Calculated properties

Task: estimate the PET-OMat-S (machine-learned potential) result for trigonal HgCdZnSe3 [P3m1].
Answer: min. optical phonon freq. at Γ (imag. as negative) 26.33 cm^-1

Task: estimate the DFT-PBEsol result for orthorhombic Ta6W [Fmmm].
Answer: atomic volume 17 Å³ per atom

Q: What does DFT-r2SCAN give for CuBiF4 [Cmmm]?
A: The total magnetic moment per atom is 0.0 Bohr magnetons per atom.

Task: estimate the DFT-PBEsol result for tetragonal MnInSrO4 [I4mm] (remark: not the ground state).
Answer: E_f -1.9 eV/atom